formula; space group; case; method; remark; result
beta-gallium sesquioxide; No. 12; N-for-O substitution neighboring interstitial H, 3-coordinate O site, mean O–Ga bond length 1.87 Å, spin-only moments 1 μB (charge +1) and 0 μB (charge 0), charge 0 in a higher-lying local minimum; DFT-r2SCAN; "one charge is never the lowest (negative U); such energies were too low in their lab check"; "vertical emission energy if radiative (electron capture at charge +1) 0.18 eV; vertical photoionization energy (electron release from charge 0) 2.22 eV"
o-hafnium(IV) oxide; No. 29; O self-interstitial, spin magnetic moments of 0 and 1 μB in charge states +2 and +1, respectively, metastable in charge state +2; DFT-HSE06; "one charge is never the lowest (negative U); such energies were too low in their lab check"; "vertical emission energy if radiative (electron capture at charge +2) 1.39 eV; vertical photoionization energy (hole release from charge +2) 4.70 eV"
4H-carborundum; No. 186; Mg-for-Si substitution neighboring antisite Si on the C sublattice, Si at the h site, C at the k site, total moment 2 μB for q = +2 and 1 μB for q = +1, metastable geometry for q = +2; HISS; "it has rearranged away from the named sites; one charge is never the lowest (negative U); such values missed their lab check"; "vertical emission energy if radiative (electron capture at charge +2) 1.74 eV; vertical photoionization energy (electron release from charge +1) 3.31 eV; vertical emission energy if radiative (hole capture at charge +1) 0.37 eV; vertical photoionization energy (hole release from charge +2) 1.94 eV"
monoclinic ZrO2; P21/c; interstitial N, net spin 0 μB at charge -1 and 1 μB at charge -2; HISS; "a lower electronic state was found; one charge is never the lowest (negative U); the host also self-traps holes; such values missed their lab check"; vertical emission energy if radiative (hole capture at charge -2) 1.59 eV
w-aluminium nitride; -; Sb-for-N substitution, spin magnetic moments of 3 and 2 μB in charge states +3 and +2, respectively; DD-r2SCAN; "the spin is unsure; such values missed their lab check"; "vertical emission energy if radiative (electron capture at charge +3) 4.60 eV; vertical photoionization energy (electron release from charge +2) 6.01 eV; vertical emission energy if radiative (hole capture at charge +2) 0.64 eV; vertical photoionization energy (hole release from charge +3) 2.05 eV"
sapphire (aluminum(III) oxide); -; F-for-O substitution neighboring an O vacancy, spin magnetic moments of 1 and 0 μB in charge states +2 and +1, respectively; DFT-HSE06; "the pair isn't bound at some charges; such energies were too low in their lab check"; "vertical emission energy if radiative (electron capture at charge +2) 2.87 eV; vertical photoionization energy (electron release from charge +1) 6.19 eV; vertical emission energy if radiative (hole capture at charge +1) 1.92 eV; vertical photoionization energy (hole release from charge +2) 5.24 eV"
cubic diamond (carbon); -; substitutional B atom neighboring a vacancy, spin magnetic moments of 0 and 1 μB in charge states +1 and 0, respectively; DFT-r2SCAN; such energies were too low in their lab check; "vertical emission energy if radiative (electron capture at charge +1) 3.78 eV; vertical photoionization energy (electron release from charge 0) 3.99 eV; vertical emission energy if radiative (hole capture at charge 0) 0.37 eV; vertical photoionization energy (hole release from charge +1) 0.58 eV"
cubic yttrium sesquioxide; No. 206; O self-interstitial, spin magnetic moments of 1 and 0 μB in charge states -1 and -2, respectively; DFT-r2SCAN; "one charge is never the lowest (negative U); such energies were too low in their lab check"; vertical emission energy if radiative (electron capture at charge -1) 2.19 eV
ordered Hf0.5Zr0.5O2; No. 7; Fe-for-Hf substitution, spin magnetic moments of 5 and 4 μB in charge states -1 and -2, respectively; DFT-r2SCAN; such energies were too low in their lab check; "vertical emission energy if radiative (electron capture at charge -1) 0.70 eV; vertical photoionization energy (electron release from charge -2) 2.36 eV"